Task: estimate the r²SCAN result for an O atom (bonded to 2 In and 2 Ga; 3.91 Å from the defect) at interstitial H (charge -1; as H on metal; nearest metals Ga at 1.6 Å, In at 2.9 Å, Zn at 2.9 Å, In at 3.1 Å and Zn at 3.1 Å) in low-density amorphous InGaZnO$_{4}$ (4.75 g/cm³) (remark: such values missed their lab check; a learned potential made the glass; the structure isn't a minimum in HSE06; usually not the lowest form at this charge; includes a lasting rearrangement of the glass).
Answer: quadrupole coupling C_Q of ¹⁷O -3.51 MHz and field-gradient asymmetry η 0.62

Task: estimate the HSE06 result for NiAs-type BiNi in P6$_{3}$/mmc (r2SCAN structure).
Answer: mean Fermi velocity 10.2 ×10⁵ m/s

Task: estimate the RPBE//rev-vdW-DF2 result for the reaction Ru(acac)2(CO)2* → Ru(CH3C(O)CHC(CH2)O)(acac)(CO)2* + H* on Ru(0001) precovered with 1.3 acac per nm² (1.59 nm² cell, acac: acetylacetonate) (remark: the barrier may be too high, as the path starts above the reactants' lowest state).
Answer: energy of the transition state less that on the clean surface, both relative to the gas 0.57 eV

Q: What does LAK on r²SCAN geometries give for an O atom (bonded to 3 In and 1 Ga at 1.84 to 2.30 Å) in non-crystalline In-Ga oxide of metal composition In:Ga = 1:1 (defect-free, quenched sample 3) (remark: such values missed their lab check; a learned potential made the glass)?
A: The quadrupole coupling C_Q of ¹⁷O is -2.03 MHz.

Task: estimate the HSE06 ΔSCF on r²SCAN+rVV10 geometries result for a surface Hf atom (bonded to 7 O; 2.6 Å below the surface's top heavy atom; one of 9 alike) of hydroxylated monoclinic HfO2(-111), with 2.3 terminal OH, 2.3 bridging OH and 2.3 H2O per nm² (remark: its lab check passed, but had no case like this; its calibration, in a metal, may not carry over; less sure for a transition metal in a compound).
Answer: core-level Hf 4f7/2 binding energy (from the vacuum level, calibrated to one measured line) 21.03 eV

Q: What does TASK on r²SCAN+rVV10 geometries give for a shorted capacitor of polar (Pca21) HfO2 (001) between Ta-ended TaN(111) electrodes (8 cation planes thick, rock-salt TaN strained to fit the film, abrupt single-domain model, polarization counted from cubic fluorite) (remark: not checked against measurements; an electrode reconstructed)?
A: The out-of-plane electric field in the film (negative if it opposes the polarization) is 4.2 MV/cm.

Q: What does PBEsol give for the P-for-Sc substitution at the Σ11 (113) symmetric [1$\bar{1}$0] tilt GB in Al$_{3}$Sc (L1_2) (one solute atom per 1.11 nm²) (remark: not checked against measurements)?
A: The Rice-Wang change in the work of separation per solute atom (negative if embrittling) (solute at its most stable site on either fracture surface) is -0.75 eV.

Q: What does r²SCAN+rVV10 give for the In monomer on monolayer MoS$_{2}$ (remark: the saddle is unconfirmed; may depend on the cell and k-mesh)?
A: The distance to the nearest S atom (at the easiest hop's saddle) is 2.84 Å, the height above the clean surface's outermost atom (at the easiest hop's saddle) is 2.24 Å, the Bader charge (at the easiest hop's saddle) is 0.72 e and the magnitude of its Hirshfeld spin moment (at the easiest hop's saddle) is 0.05 μB.